Calculations on an Al-for-Si substitution paired with a B-for-C substitution in 4H-silicon carbide (No. 186) (4H polytype, charge +1, spin 1/2, on the hexagonal site of Si and the quasi-cubic site of C, about Cs symmetry, nucleus: C with 4 Si at 1.89 to 1.91 Å, 2.85 Å from the atom with the most spin, mean of 2 alike) with PBEsol on HSE06 geometries (remark: this charge is never the stable one; probably depends on the cell's size) yield an isotropic ¹³C hyperfine coupling a of 3.94 MHz, an axial ¹³C hyperfine coupling b (A∥ = a + 2b) of 3.06 MHz and a net spin on the atom (in its Voronoi cell) of 0.028 electrons.
Calculations on Be on C's site next to Be on C's site in C (Fd-3m) (charge +1, spin 1/2, about Cs symmetry, nucleus: C with 3 C at 1.50 to 1.53 Å and 1 Be at 1.86 Å, 2.71 Å from the atom with the most spin, mean of 2 alike) with r2SCAN on HSE06 geometries (remark: in a test radical the isotropic part was over 25% off the all-electron value) yield an isotropic ¹³C hyperfine coupling a of 35.2 MHz and an axial ¹³C hyperfine coupling b (A∥ = a + 2b) of 11.8 MHz.
Calculations on C on O's site next to Sc on Hf's site in monoclinic HfO2 (P21/c) (charge +1, spin 1, on the O site with 3 Hf at a mean 2.08 Å, about C1 symmetry, nucleus: C with 1 O at 1.32 Å, 1 Sc at 2.31 Å and 2 Hf at 2.45 to 2.46 Å, part of the defect and with the most spin) with DD-PBE0 on HSE06 geometries (remark: the ground state is unsure) yield an isotropic ¹³C hyperfine coupling a of 47.8 MHz, an axial ¹³C hyperfine coupling b (A∥ = a + 2b) of -30.7 MHz and a net spin on the atom (in its Voronoi cell) of 1.207 electrons.
Calculations on B on N's site next to C on N's site in h-BN (P63/mmc) (at the measured lattice, charge 0, spin 1/2, about C1 symmetry, nucleus: C with 4 B at 1.50 to 1.87 Å, part of the defect, 1.87 Å from the atom with the most spin) with PBEsol on HSE06 geometries yield an isotropic ¹³C hyperfine coupling a of 6.66 MHz, an axial ¹³C hyperfine coupling b (A∥ = a + 2b) of 9.31 MHz and a net spin on the atom (in its Voronoi cell) of 0.080 electrons.
With PBEsol on HSE06 geometries, we obtain for a C-for-P substitution paired with a vacancy on the P sublattice in indium phosphide (InP) (charge +1, spin 1/2, about Cs symmetry, nucleus: C with 4 In at 2.17 to 2.26 Å, part of the defect, 6.62 Å from the atom with the most spin) (remark: this charge is never the stable one) an isotropic ¹³C hyperfine coupling a of 0.95 MHz, an axial ¹³C hyperfine coupling b (A∥ = a + 2b) of 0.63 MHz and a net spin on the atom (in its Voronoi cell) of 0.006 electrons.
Calculations on a substitutional C dopant paired with H at an interstitial site in germanium (Ge) (at the measured lattice, charge 0, spin 1/2, about C3v symmetry, nucleus: C with 1 H at 1.11 Å and 3 Ge at 2.05 to 2.06 Å, part of the defect, 3.28 Å from the atom with the most spin) with PBEsol on HSE06 geometries yield an isotropic ¹³C hyperfine coupling a of 81.8 MHz, an axial ¹³C hyperfine coupling b (A∥ = a + 2b) of 4.91 MHz and a net spin on the atom (in its Voronoi cell) of 0.052 electrons.
With hybrid DFT (HSE06), we obtain for C on O's site next to interstitial Li in alpha-quartz SiO2 (P3221) (charge 0, spin 1/2, about C1 symmetry, nucleus: C with 3 Si at 1.83 to 1.86 Å, part of the defect and with the most spin) an isotropic ¹³C hyperfine coupling a of 62.9 MHz, an axial ¹³C hyperfine coupling b (A∥ = a + 2b) of 69.2 MHz, a net spin on the atom (in its Voronoi cell) of 0.822 electrons, a net s spin on the atom (in its PAW sphere) of 0.023 electrons and a net p spin on the atom (in its PAW sphere) of 0.383 electrons.
Calculations on C on N's site next to Zr on Al's site in wurtzite AlN (P63mc) (charge -1, spin 1/2, about Cs symmetry, nucleus: C with 3 Al at 1.89 to 1.91 Å and 1 Zr at 2.14 Å, part of the defect, 2.14 Å from the atom with the most spin) with r2SCAN on HSE06 geometries (remark: rough, as it's sensitive to the k-mesh; in a test radical the isotropic part was over 25% off the all-electron value) yield an isotropic ¹³C hyperfine coupling a of -3.56 MHz and an axial ¹³C hyperfine coupling b (A∥ = a + 2b) of 1.62 MHz.
With DD-PBE0 on HSE06 geometries, we obtain for a C-for-Al substitution paired with a Zr-for-Al substitution in sapphire (alumina) (charge +1, spin 1/2, about C3 symmetry, nucleus: C with 3 O at 1.39 Å, part of the defect and with the most spin) (remark: this charge is never the stable one) an isotropic ¹³C hyperfine coupling a of 505 MHz, an axial ¹³C hyperfine coupling b (A∥ = a + 2b) of 77.0 MHz and a net spin on the atom (in its Voronoi cell) of 0.685 electrons.